Within r²SCAN+rVV10, rutile TiO2 with 4 Al_Ti and 2 V_O per 16-f.u. cell (lowest in energy of the arrangements tried, cell shape and volume relaxed) (remark: not checked against measurements) is found to have an energy relative to 0.75 rutile TiO2 + 0.125 corundum Al2O3 of 175.0 meV per formula unit.